HSE06 gives K$_2$PbSeTe(0 1 0) surface [P2$_1$/m] (6.8 Å thick) an average nearest-neighbour interatomic distance of 2.959 angstrom, a z$_{max}$ − z$_{min}$ of the slab's atomic positions of 5.994 angstrom and a shortest nearest-neighbor distance of 2.633 angstrom.
PBEsol gives a (010) film of Hf2Co2Zn (about 10 Å thick (on the ordered crystal's own axes), with Ni for the outermost Co) an average nearest-neighbour interatomic distance of 2.406 angstrom, a height difference Δz between the highest and lowest atoms of 9.727 angstrom and a d$_{NN}$ between a substituted site and the rest of the film of 2.212 angstrom.
r2SCAN gives BaIrRh$_2$In$_4$(10$\bar{1}$0) surface [R$\bar{3}$m] (6.5 Å thick) an average nearest-neighbour interatomic distance of 2.751 angstrom, a z$_{max}$ − z$_{min}$ of the slab's atomic positions of 5.775 angstrom and a shortest nearest-neighbor distance of 2.536 angstrom.
r2SCAN gives the (110) surface of Zr2Ti2CrN5 [I4mm] (8.7 Å film) (remark: not the ground state) an average nearest-neighbour interatomic distance of 2.062 angstrom, a z$_{max}$ − z$_{min}$ of the slab's atomic positions of 6.846 angstrom and a shortest nearest-neighbor distance of 1.937 angstrom.
r2SCAN predicts that CoPdNi(0 0 1) surface [C2/m] (10.1 Å thick) has an average nearest-neighbour interatomic distance of 2.422 angstrom, a z$_{max}$ − z$_{min}$ of the slab's atomic positions of 9.137 angstrom and a shortest nearest-neighbor distance of 2.272 angstrom.
HSE06 predicts that Mg$_2$Pb$_3$S$_3$Se$_2$(11$\bar{2}$0) surface [R$\bar{3}$m] (6.0 Å thick) has an average nearest-neighbour interatomic distance of 2.590 angstrom, a z$_{max}$ − z$_{min}$ of the slab's atomic positions of 4.198 angstrom and a shortest nearest-neighbor distance of 2.388 angstrom.
r2SCAN predicts that Ta$_4$CN(0 1 0) surface [C2/m] (4.6 Å thick) has an average nearest-neighbour interatomic distance of 2.086 angstrom, a z$_{max}$ − z$_{min}$ of the slab's atomic positions of 3.071 angstrom and a shortest nearest-neighbor distance of 2.022 angstrom.
HSE06 predicts that BaHfSe$_3$(0 1 0) surface [Cmcm] (10.7 Å thick) has an average nearest-neighbour interatomic distance of 2.715 angstrom, a z$_{max}$ − z$_{min}$ of the slab's atomic positions of 8.313 angstrom and a shortest nearest-neighbor distance of 2.516 angstrom.
r2SCAN predicts that In$_2$S(10$\bar{1}$0) surface [P31m] (11.4 Å thick) has an average nearest-neighbour interatomic distance of 2.639 angstrom, a z$_{max}$ − z$_{min}$ of the slab's atomic positions of 9.841 angstrom and a shortest nearest-neighbor distance of 2.547 angstrom.
HSE06 predicts that the (010) surface of AgHgSI [P212121] (3.8 Å film) has an average nearest-neighbour interatomic distance of 2.485 angstrom, a z$_{max}$ − z$_{min}$ of the slab's atomic positions of 2.027 angstrom and a shortest nearest-neighbor distance of 2.354 angstrom.
PBEsol gives the (11-20) surface of InZnVF6 [P312] (8.0 Å film) an average nearest-neighbour interatomic distance of 1.947 angstrom, a z$_{max}$ − z$_{min}$ of the slab's atomic positions of 7.660 angstrom and a shortest nearest-neighbor distance of 1.807 angstrom.
r2SCAN gives ordered GaAs$_{0.8}$Sb$_{0.2}$(1 0 0) surface [I$\bar{4}$] (4.5 Å thick) an average nearest-neighbour interatomic distance of 2.554 angstrom, a z$_{max}$ − z$_{min}$ of the slab's atomic positions of 3.859 angstrom and a shortest nearest-neighbor distance of 2.442 angstrom.
r2SCAN predicts that V$_4$Mo$_3$(0001) surface [R$\bar{3}$m] (6.2 Å thick) has an average nearest-neighbour interatomic distance of 2.530 angstrom, a z$_{max}$ − z$_{min}$ of the slab's atomic positions of 4.886 angstrom and a shortest nearest-neighbor distance of 2.443 angstrom.
r2SCAN predicts that the (100) surface of TaW3 [Immm] (9.5 Å film) has an average nearest-neighbour interatomic distance of 2.638 angstrom, a z$_{max}$ − z$_{min}$ of the slab's atomic positions of 8.085 angstrom and a shortest nearest-neighbor distance of 2.476 angstrom.
r2SCAN predicts that Au$_4$Cu$_4$In(1 0 0) surface [I4/m] (12.1 Å thick) has an average nearest-neighbour interatomic distance of 2.566 angstrom, a z$_{max}$ − z$_{min}$ of the slab's atomic positions of 10.83 angstrom and a shortest nearest-neighbor distance of 2.479 angstrom.
HSE06 gives the (100) surface of MgGaAs [C2] (14.8 Å film) an average nearest-neighbour interatomic distance of 2.542 angstrom, a z$_{max}$ − z$_{min}$ of the slab's atomic positions of 13.86 angstrom and a shortest nearest-neighbor distance of 2.441 angstrom.
r2SCAN predicts that the (100) surface of NbVB [I4/mmm] (9.9 Å film) has an average nearest-neighbour interatomic distance of 2.324 angstrom, a z$_{max}$ − z$_{min}$ of the slab's atomic positions of 8.549 angstrom and a shortest nearest-neighbor distance of 2.176 angstrom.
r2SCAN+D3(BJ) gives a two-dimensional structure of MoVTe$_4$ [Cm] (3L) an average nearest-neighbour interatomic distance of 2.693 angstrom, a height difference Δz between the highest and lowest atoms of 17.26 angstrom and a mean interlayer distance of 6.623 angstrom.
r2SCAN gives Sr$_2$NiCu(11$\bar{2}$0) surface [R3m] (6.2 Å thick) an average nearest-neighbour interatomic distance of 2.687 angstrom, a z$_{max}$ − z$_{min}$ of the slab's atomic positions of 4.206 angstrom and a shortest nearest-neighbor distance of 2.301 angstrom.
r2SCAN gives Ta$_2$C(10$\bar{1}$1) surface [P$\bar{3}$1m] (10.1 Å thick) an average nearest-neighbour interatomic distance of 2.119 angstrom, a z$_{max}$ − z$_{min}$ of the slab's atomic positions of 9.147 angstrom and a shortest nearest-neighbor distance of 2.028 angstrom.
r2SCAN predicts that Hf$_3$N$_2$(10$\bar{1}$1) surface [R$\bar{3}$c] (9.1 Å thick) has an average nearest-neighbour interatomic distance of 2.160 angstrom, a z$_{max}$ − z$_{min}$ of the slab's atomic positions of 8.175 angstrom and a shortest nearest-neighbor distance of 2.053 angstrom.
r2SCAN gives the (10-11) surface of Ta5Nb2Ni6 [R-3m] (4.2 Å film) an average nearest-neighbour interatomic distance of 2.477 angstrom, a z$_{max}$ − z$_{min}$ of the slab's atomic positions of 3.349 angstrom and a shortest nearest-neighbor distance of 2.361 angstrom.
r2SCAN predicts that SrNiGa$_3$(1 0 0) surface [I4mm] (6.4 Å thick) has an average nearest-neighbour interatomic distance of 2.564 angstrom, a z$_{max}$ − z$_{min}$ of the slab's atomic positions of 4.505 angstrom and a shortest nearest-neighbor distance of 2.346 angstrom.
r2SCAN predicts that Sr$_2$Ir$_2$Si(1 0 0) surface [C2/c] (9.6 Å thick) has an average nearest-neighbour interatomic distance of 2.593 angstrom, a z$_{max}$ − z$_{min}$ of the slab's atomic positions of 8.691 angstrom and a shortest nearest-neighbor distance of 2.351 angstrom.